First-principles data

non-crystalline InGaZnO4 formed by cooling at 3 kelvin per picosecond, Zn atom (with a share of the trapped electrons; neighbours O at 1.97, 1.98 and 1.99 Å; nearest metal In at 2.58 Å; 1.99 Å from the defect) at an O vacancy (charge 0; the missing O was bonded to 1 In, 1 Ga and 1 Zn; nearest metals In at 1.7 Å, Zn at 2.0 Å, Ga at 2.1 Å, Zn at 2.8 Å and Ga at 3.1 Å) | LAK on r²SCAN geometries (remark: such values missed their lab check; a learned potential made the glass; it may ionize in a larger cell) | ⁶⁷Zn NMR quadrupolar coupling parameter C_Q 11.3 MHz | asymmetry parameter η of the electric field gradient tensor 0.31
non-crystalline In–Ga–Zn oxide with [In]:[Ga]:[Zn] = 2:1:3, Zn atom (bonded to 4 O; 3.88 Å from the defect) at an O vacancy holding one H (charge +1; as H on metal; the missing O was bonded to 1 In, 1 Ga and 2 Zn; nearest metals Ga at 1.8 Å, Zn at 2.0 Å, Zn at 2.4 Å, In at 2.6 Å and Zn at 3.5 Å) | HSE06 on r²SCAN geometries (remark: such values missed their lab check; a learned potential made the glass) | ⁶⁷Zn NMR quadrupolar coupling parameter C_Q 30.3 MHz
amorphous In-Ga-Zn oxide (In:Ga:Zn = 2:1:2), Zn atom (bonded to 5 O at 1.96 to 2.24 Å), defect-free, quenched sample 2 | r²SCAN with semicore states (remark: such values missed their lab check; a learned potential made the glass) | ⁶⁷Zn NMR quadrupolar coupling parameter C_Q -21.7 MHz
amorphous In-Ga-Zn oxide (In:Ga:Zn = 1:3:6), Zn atom (bonded to 4 O; 3.69 Å from the defect) at an O vacancy holding two H (charge +2; as one H on metal and a hydroxyl; the missing O was bonded to 1 In, 1 Ga and 2 Zn; nearest metals Ga at 1.9 Å, Zn at 2.0 Å, Zn at 2.2 Å, In at 3.1 Å and Ga at 3.5 Å) | HSE06 on r²SCAN geometries (remark: such values missed their lab check; a learned potential made the glass) | ⁶⁷Zn NMR quadrupolar coupling parameter C_Q 18.6 MHz
amorphous In-Ga-Zn oxide (In:Ga:Zn = 3:1:2), Zn atom (bonded to 4 O; 2.05 Å from the defect) at an O vacancy (charge 0; the missing O was bonded to 2 In, 1 Ga and 1 Zn; nearest metals Ga at 1.5 Å, In at 1.9 Å, Zn at 2.0 Å, In at 2.6 Å and Ga at 3.0 Å) | HSE06 on r²SCAN geometries (remark: such values missed their lab check; a learned potential made the glass) | ⁶⁷Zn NMR quadrupolar coupling parameter C_Q 28.5 MHz